| formula | system | functional | remark | adsorption energy of the intact molecule, negative when bound [eV] |
|---|---|---|---|---|
| bare (110) face of NiAl | MoO2Cl2 adsorbed on a full inhibitor layer of butanethiol (bound by BuSH → C4H9S* + ½ H2; 6.5 per nm²), less one molecule per cell,, slab cell with a surface area of 0.92 nm² | r2SCAN+rVV10 | not checked against measurements; it binds more strongly between the inhibitors; the adsorbed precursor is ionized, so this holds only at about one per cell; the reference layer relaxed to a lower form | -0.86 |
| a-HfO<sub>2</sub> with a surface OH coverage of 6.7 per nm² | tetrakis(dimethylamido)hafnium adsorbed on a full inhibitor layer of dichlorodimethylsilane (bound by SiMe2Cl2 + H* → SiC2H6Cl* + HCl; 3.3 per nm²), less one molecule per cell,, slab cell with a surface area of 1.19 nm² | ωB97M-V//r2SCAN+rVV10 | not checked against measurements; one patch of a glass that a learned potential made | -0.88 |
| bare (100) face of TiN | Mo(CO)6 adsorbed on a full inhibitor layer of trimethoxy(phenyl)silane (bound by SiPh(OMe)3 → SiC8H11O2* + CH3O*; 1.1 per nm²), less one molecule per cell,, slab cell with a surface area of 1.78 nm² | r2SCAN+rVV10 | not checked against measurements; its electronic state is in doubt | -1.98 |
| NiSi(010) without adsorbates, in the Pnma convention that takes b as the shortest axis | MoCl5 adsorbed on a full inhibitor layer of butanethiol (bound by BuSH → C4H9S* + H*; 4.4 per nm²), less one molecule per cell,, slab cell with a surface area of 1.13 nm² | optB88-vdW//r2SCAN+rVV10 | not checked against measurements; includes a rearrangement of the surface; the reference layer relaxed to a lower form; the slab has a lower form | -1.74 |
| clean Ru(0001) | tris(acetylacetonato)ruthenium adsorbed on a full inhibitor layer of aniline (bound by aniline → C6H6N* + ½ H2; 1.9 per nm²), slab cell with a surface area of 1.57 nm² | r2SCAN+rVV10 | not checked against measurements; it binds more strongly between the inhibitors | -1.06 |
| a-Ta<sub>2</sub>O<sub>5</sub> with a surface OH coverage of 4.7 per nm² | MoCl5 adsorbed on a full inhibitor layer of butanethiol (bound by BuSH + OH* → C4H9S* + H2O; 3.1 per nm²), less one molecule per cell,, slab cell with a surface area of 1.27 nm² | rev-vdW-DF2//r2SCAN+rVV10 | not checked against measurements; one patch of a glass that a learned potential made; the slab has a lower form | -1.38 |
| monoclinic ZrO<sub>2</sub>(-111), hydroxylated (4.5 bridging OH per nm²) | MoCl5 adsorbed on a full inhibitor layer of butanal (bound by butanal + H* → C4H9O*; 3.0 per nm²), less one molecule per cell,, slab cell with a surface area of 1.33 nm² | optB88-vdW//r2SCAN+rVV10 | not checked against measurements | -1.63 |
| clean Cu(111) | HfCl4 adsorbed on a full inhibitor layer of p-toluidine (bound by toluidine → C7H8N* + ½ H2; 4.0 per nm²), slab cell with a surface area of 1.48 nm² | r2SCAN+rVV10 | not checked against measurements | -0.35 |